Calculated properties

compound	symmetry	system	functional	remark	result
silver	Fm-3m, cubic	Hf solute–vacancy exchange jump into a neighboring Ag site, hop length 2.9 Å, hop vector (0, 0.5, 0.5) in units of the lattice vectors a, b, c	PBEsol	not checked against measurements	activation barrier for the jump 0.72 eV
fragmentation of gas-phase ZrCl2(NH2)2⁺ to NH2⁺ and neutral ZrCl2(NH2)	-	-	ωB97M-V//ωB97X-D3(BJ)	not checked against measurements	0 K dissociation energy 6.15 eV
aqueous [Ni(C3H2O4)(H2O)4]	-	octahedral, triplet, ligand bound by 2 carboxyl O; ligand, in any protonation state: malonate	ωB97M-V/SMD//B3LYP-D4 with no outer waters	-	Wiberg bond order between nickel and the coordinated carboxyl oxygen 0.21; smallest Ni–O(water) Wiberg bond index (WBI) 0.14; Ni–H₂O Wiberg bond order (highest value) 0.15
biaxially strained Cl-covered Si(001)-(2×1), ε = −3.0%	-	reaction SiH4(g) + Cl* → H* + SiH3Cl(g) (exchange with a surface group; the two bonds swap partners) at a surface Si atom, 2.22 nm² surface cell	r2SCAN+rVV10	-	zero-point correction to Ea from the adsorbed state 0.02 eV; zero-point correction to ETS, with the separated reactants as the zero of energy 0.04 eV; change in the pre-reaction adsorption energy on including ZPE 0.02 eV; ZPE correction to the reaction energy, separated reactants → separated products 0.03 eV
the gas-phase dissociation Mg(CF3)Cl⁺ → Mg(CF3)⁺ + Cl	-	-	ωB97M-V//ωB97X-D3(BJ)	not checked against measurements	0 K dissociation energy 2.24 eV
surface reaction SiCl2CH3_ads → CH3_ads + SiCl2_ads over Mo(110)	-	-	harmonic transition-state theory on rev-vdW-DF2	this method missed its lab check on barriers; the barrier may be far too high, as the path may not begin at the reactant's lowest pose; further bonds break past the saddle	log10 of the forward rate constant in s⁻¹ at 200 °C -13.0; log10 of the forward rate constant in s⁻¹ at 300 °C -8.5; log10 of the forward rate constant in s⁻¹ at 400 °C -5.4; log10 of the reverse rate constant in s⁻¹ at 300 °C, per site at unit coverages -8.8
adsorbed layer of I atoms on Si-terminated C54-TiSi2(111)	-	surface cell area 1.36 nm²	RPBE//rev-vdW-DF2	not checked against measurements	mean formation energy per adsorbate at 0.7 per nm², against I2(g) -0.97 eV; mean formation energy per adsorbate at 2.2 per nm², against I2(g) -0.90 eV; mean formation energy per adsorbate at 3.7 per nm², against I2(g) -0.94 eV; mean formation energy per adsorbate at 4.4 per nm², against I2(g) -0.93 eV; mean formation energy per adsorbate at 5.1 per nm², against I2(g) -0.81 eV; mean formation energy per adsorbate at 5.9 per nm², against I2(g) -0.75 eV
titanium nitride	Fm-3m, cubic	zinc diffusion by exchange with a vacancy, on the N sublattice, in a pair with one N vacancy	r²SCAN	-	QTAIM (Bader) net atomic charge of Zn at the saddle point -0.65 e; μ(Zn) at the transition state 0.0 Bohr magnetons; V_rel (saddle point) 16.4 Å^3; shortest Zn-N interatomic distance at the saddle point 1.90 Å; shortest Zn-Ti interatomic distance at the saddle point 2.31 Å